DFT results

Compound & Symmetry & Case & Theory & Result \\
\hline
Nb3Au & Pm-3n & La substituting for Nb, 4.17% La & optB88-vdW & electronic density of states near the Fermi level (within about 0.4 eV) 1.086 states/eV per atom \\
A15 Mo$_{3}$Ir & - & Sr dopant on an Ir site (SrIr), substituted fraction x = 1/8 & GGA-PBEsol & electronic density of states near the Fermi level (within about 0.4 eV) 1.064 states/eV per atom \\
La2MnIr3P4 & P-4m2 & neutral P vacancy (site 1 of 3), 30-atom cell & HSE & electronic density of states near the Fermi level (within about 0.4 eV) 0.330 states/eV per atom; spin polarization P close to the Fermi level 9.62 %; total spin magnetic moment of the cell 12.45 μ_B; maximum atom-resolved spin moment 4.084 μ_B \\
TaFeAs & Pnma & V substituting for Ta, 1 in 8 & GGA-PBEsol & electronic density of states near the Fermi level (within about 0.4 eV) 0.617 states/eV per atom \\
MgLa$_{2}$Zn$_{3}$Al$_{4}$ & P-4m2 & - & PBEsol+D3(BJ) & electronic density of states near the Fermi level (within about 0.4 eV) 0.342 states/eV per atom \\
Hf2Se3 & R-3 & neutral Hf vacancy (site 1 of 3), 30-atom cell & GGA-PBEsol & electronic density of states near the Fermi level (within about 0.4 eV) 0.380 states/eV per atom \\
LaPt$_{6}$Ge$_{3}$Si & P-6m2 & - & HSE & electronic density of states near the Fermi level (within about 0.4 eV) 0.286 states/eV per atom \\
Sr$_{2}$AuGe$_{3}$ & Fmmm & Pb dopant on a Ge site (PbGe) (site 2 of 2), substituted fraction x = 1/12 & r²SCAN+SOC & electronic density of states near the Fermi level (within about 0.4 eV) 0.233 states/eV per atom \\
Y$_{8}$Ni & P-62m & - & HSE & electronic density of states near the Fermi level (within about 0.4 eV) 1.026 states/eV per atom \\
WSn3S5Se3 & Cm & - & r²SCAN+SOC & electronic density of states near the Fermi level (within about 0.4 eV) 0.389 states/eV per atom \\
Ca$_{2}$Pt$_{3}$InAl$_{4}$ & P-4m2 & - & GGA-PBEsol & electronic density of states near the Fermi level (within about 0.4 eV) 0.470 states/eV per atom \\
Pd$_{9}$Te$_{16}$N$_{2}$ & P1 & dopant pair: middle & rev-vdW-DF2 & electronic density of states near the Fermi level (within about 0.4 eV) 0.470 states/eV per atom \\